skutterudite-type NiSb₃; r2SCAN meta-GGA; formation energy: -0.13 eV/atom
CsHgAlTe₃ (P2₁/c, monoclinic); r2SCAN meta-GGA; formation energy: -0.71 eV/atom
(OF3)(PF6) (P63); r2SCAN+rVV10; formation energy: -1.47 eV/atom
GeO₂ (I4₁/amd, tetragonal); DFT (PBEsol); formation energy: -1.67 eV/atom; vs observed: GeO2 (quartz type, P3121): formation enthalpy -131.7 kcal/mol
ordered HgAs₀.₇₅P₁.₂₅ (P1, triclinic); r2SCAN+rVV10; formation energy: 0.04 eV/atom
Sc2HfO5 (C2/m); r2SCAN meta-GGA; formation energy: -3.74 eV/atom
BaSiN₂ (Cmce, orthorhombic); r2SCAN meta-GGA; formation energy: -1.37 eV/atom
Na₄Mg₂CrSiO₈ (P1, triclinic); r2SCAN+U; formation energy: -2.48 eV/atom
Mg₃Se₄ (P3̄m1, trigonal); r2SCAN+rVV10; formation energy: -1.19 eV/atom
Cu3Ti3O8 (C2/m); r2SCAN+U; formation energy: -2.33 eV/atom
LiMgAgSi (F4̄3m, cubic); r2SCAN+rVV10; formation energy: -0.12 eV/atom
Ti₂RuO₆ (P4₂/mnm, tetragonal); r2SCAN meta-GGA; formation energy: -2.56 eV/atom
RbFeF6 (R-3); r2SCAN+U; formation energy: -2.26 eV/atom
SbAs₃O₆ (P2₁, monoclinic); r2SCAN meta-GGA; formation energy: -1.31 eV/atom
Cu2Ti3Nb2O12 (P-1), no spin; HSE06 hybrid DFT; formation energy: -2.57 eV/atom
TaW₂C₂N (Amm2, orthorhombic); r2SCAN meta-GGA; formation energy: -0.53 eV/atom
Be₃Nb₂N₄ (P6̄m2, hexagonal); r2SCAN meta-GGA; formation energy: -1.25 eV/atom
Al2Ti3Si2O13 (P312); r2SCAN meta-GGA; formation energy: -3.16 eV/atom
As₂S₃ (Pnma, orthorhombic); r2SCAN+rVV10; formation energy: -0.13 eV/atom; vs observed: As2S3 (α, orpiment, P21/c): formation enthalpy -85.8 kJ/mol, or -0.178 eV/atom (298.15 K)
GaSO3Cl2F (P-1); r2SCAN0; formation energy: -1.56 eV/atom
AuO (P2₁/c, monoclinic); r2SCAN meta-GGA; formation energy: -0.11 eV/atom
K8Sr4Hg4BiSb3As4 (Pm); r2SCAN+rVV10; formation energy: -0.73 eV/atom
GaVO₄ (C222₁, orthorhombic); r2SCAN+D4; formation energy: -2.31 eV/atom
Cr₈O₂₁ (P1̄, triclinic); r2SCAN+U; formation energy: -1.69 eV/atom; vs observed: formation enthalpy -4743.6 kJ/mol (298 K)
NiV2O5 (Cmcm); r2SCAN+U; formation energy: -2.11 eV/atom
Al3Si (Pm-3m); DFT (PBEsol); formation energy: 0.08 eV/atom
W₂CuGa₂Al₃ (P4̄m2, tetragonal); revTPSS; formation energy: -0.11 eV/atom
beta-quartz SiO₂; r2SCAN meta-GGA; formation energy: -3.01 eV/atom; vs observed: SiO2 (alpha, P3121): formation enthalpy -910.94 kJ/mol (298 K)
Zn2PN3 (Cmc21); r2SCAN meta-GGA; formation energy: -0.55 eV/atom
BaCu₂O₄ (I4₁/a, tetragonal); HSE06+D3; formation energy: -1.18 eV/atom
Ti3Ta7 (P2/m); DFT (PBEsol); formation energy: 0.04 eV/atom
KBiP2S6 (P21); r2SCAN meta-GGA; formation energy: -0.63 eV/atom